Simulation summary

* cyclic CCCH₂CH₂CH(O)CCHCH adsorbed on the Ir(100) surface: rev-vdW-DF2 Bader charge on the adsorbate (net) -0.93 e, adsorption-induced work function change at a coverage of one adsorbate per 1.19 nm² -1.18 eV, highest unscaled harmonic adsorbate frequency ω_max 3062 cm⁻¹